Computed values

Formula, Space group, Theory, Maximum polar-mode LO frequency ωLO [cm^-1]
YSbF8, P21/m, DFT-r2SCAN, 722
Ag3NbSe2S2, Cmm2, r2SCAN and r2SCAN+rVV10, 396
Na5Y4Si4O16F, I-4, DFT-r2SCAN, 1037
Ba2TiOF6, Cc, DFT-r2SCAN, 912
C8H10MnN12, P-1, r2SCAN+rVV10 and HSE06, 3536
La3BiO4Se3, Amm2, DFT-r2SCAN, 499
beta-Al2Te3, P21/c, r2SCAN and r2SCAN+rVV10, 391
TcH3C2O2Cl2, P-1, r2SCAN+rVV10 and HSE06, 3158
Ba2FeN2 (barium iron nitride), C2/m, r2SCAN+U and HSE06, 627
Ho2CuGe4O12, P-1, r2SCAN and HSE06, 908
Rb6HgS4, P63mc, r2SCAN and r2SCAN+rVV10, 249
AgPdF6 (silver palladium fluoride), Cc, r2SCAN and HSE06, 644